Simulation summary

* O vacancy in the vicinity of the a-In2O3/a-HfO2 interface, 1.6 Å into the amorphous In2O3 from interface 2, total charge 0, reaction: the O vacancy + H2 → 2 H on its cations: r²SCAN + transition-state theory with a kT/h prefactor (remark: one path at one site in one model; may include a change elsewhere in the stack; not checked against measurements) log10(k_reverse [s⁻¹]) at 125 °C, incl. ZPE 4.0, log10(k_reverse [s⁻¹]) at 400 °C, incl. ZPE 7.9
* a Si dangling bond (backed by two Si and one O) near the interface of Al2O3 on Si(001), 0.6 Å into the Si from interface 1, the upper (001) face of Si against Al2O3, total charge 0, reaction: Si• + H2O → Si-OH + H: RPBE + transition-state theory with a kT/h prefactor (remark: one path at one site in one model; the released atom ends up bonded, not free; an end point may not be fully relaxed; more than one step, with one saddle converged; not checked against measurements) log10(k_reverse [s⁻¹]) at 125 °C, incl. ZPE 7.1, log10(k_reverse [s⁻¹]) at 400 °C, incl. ZPE 9.7
* Si dangling bond backed by two Si and one O near the SiO2/Si0.75Ge0.25(001) interface, with the Si0.75Ge0.25 strained to Si, 0.7 Å into the Si0.75Ge0.25 from interface 2, total charge 0, reaction: Si-H + H′2 → Si-H′ + HH′: HSE06 + transition-state theory with a kT/h prefactor (remark: one path at one site in one model; the products have a lower arrangement; this method missed its lab check) log10(k_reverse [s⁻¹]) at 125 °C, incl. ZPE -4.2, log10(k_reverse [s⁻¹]) at 400 °C, incl. ZPE 3.0
* N vacancy near the interface of a Si3N4 layer on the polar faces of GaN, 3.4 Å into the amorphous Si3N4 from interface 1, the Ga face, (0001), of GaN against Si3N4, total charge +2, reaction: H in the N vacancy → the vacancy + H on a nearby anion: HISS + transition-state theory with a kT/h prefactor (remark: one path at one site in one model; not checked against measurements) log10(k_reverse [s⁻¹]) at 125 °C, incl. ZPE -11.2, log10(k_reverse [s⁻¹]) at 400 °C, incl. ZPE -1.1